Calculated properties

Formula  System  Method  Remark  Result
Br at the Σ5 (210)[001] symmetric tilt grain boundary in bcc Mo  one solute atom per 0.89 nm²  GGA-PBEsol  only its sign in r2SCAN was checked against measurements  solute-induced change in the work of separation per solute atom in the Rice-Wang model, solute staying where cleavage leaves it (negative = embrittling) -3.88 eV
F at the Σ19 (116)[1-10] symmetric tilt grain boundary in bcc W  one solute atom per 0.62 nm²  GGA-PBEsol  only its sign in r2SCAN was checked against measurements  solute-induced change in the work of separation per solute atom in the Rice-Wang model, lowest-energy site on either fracture surface (negative = embrittling) -3.29 eV
W substituting for Mo at the coincidence interface of tetragonal MoSi2(110) with Ti-terminated TiN(111)  one solute atom per 0.71 nm², matched at 4:9 surface cells, rotated by 0.1°, TiN strained by 0.9% and 0.6%  r²SCAN  this method missed its lab check; an idealized interface, with no sites tried inside the TiN; the conductor would break within itself first  solute-induced change in the work of separation per solute atom in the Rice-Wang model, solute on the MoSi₂ side after fracture (negative = embrittling) 0.05 eV; change in ideal work of separation per unit area on solute segregation, solute remaining on the MoSi₂ surface 0.01 J/m^2
Ti segregated at the Σ9 (114)[11̄0] symmetric tilt grain boundary in fcc Ir  1 solute atom per 1.25 nm²  r²SCAN  only its sign was checked against measurements; the parted cell's thin grains changed as it relaxed  solute-induced change in the work of separation per solute atom in the Rice-Wang model, solute staying where cleavage leaves it (negative = embrittling) 0.49 eV; work of separation with solute minus that without, per area (solute not moved to another surface site after cleavage) 0.06 J/m^2
Mo on the W site at the (114)[11̄0] symmetric tilt grain boundary in C11b WSi₂  1 solute atom per 0.82 nm²  r²SCAN  not checked against measurements  solute-induced change in the work of separation per solute atom in the Rice-Wang model, lowest-energy site on either fracture surface (negative = embrittling) -0.01 eV; change in work of separation per unit area (solute at its most stable site on either fracture surface) 0.00 J/m^2; free surface segregation energy E_seg (bulk WSi₂ substitutional reference, solute in its lowest-energy site on either fracture surface, exothermic negative) -0.06 eV
Mn on Si sites at the (211) twin boundary in C11b MoSi₂  1 solute atom per 0.85 nm²  RPBE  not checked against measurements  solute-induced change in the work of separation per solute atom in the Rice-Wang model, lowest-energy site on either fracture surface (negative = embrittling) 0.41 eV
Mn_Sc substitutional defect at the Al₃Sc(111)/Ti(0001) coincidence-lattice interface  area per solute 0.87 nm², surface cell ratio 1:4, relative rotation 0°, residual Ti strain -1.6% / -1.6%  GGA-PBEsol  the same calculation in r2SCAN missed its lab check; an idealized interface, with no sites tried inside the Ti; the conductor would break within itself first  solute-induced change in the work of separation per solute atom in the Rice-Wang model, solute on the Al₃Sc side after fracture (negative = embrittling) 0.28 eV
magnesium at the coincidence-site-lattice interface between copper (111) and tantalum-terminated rock-salt TaN(111)  1 solute per 0.72 nm², 13:9 surface unit cell match, twist angle 13.9°, TaN strain -2.3% and -2.3%  RPBE  the same calculation in r2SCAN missed its lab check; an idealized interface, with no sites tried inside the TaN; the partner has distorted; the conductor would break within itself first  Rice-Wang ΔW_sep per solute, solute retained on the cleaved Cu surface (< 0 embrittling) -0.21 eV